DFT results

SevenNet-0 (machine-learned potential) predicts that orthorhombic RhAl3 [Cmcm] has a lowest optical phonon at the zone centre (negative if imaginary) of 49.00 cm⁻¹.
GGA-PBEsol gives tetragonal Cs4Li4PoTe3 [I4mm] a lowest optical phonon at the zone centre (negative if imaginary) of 46.31 cm⁻¹.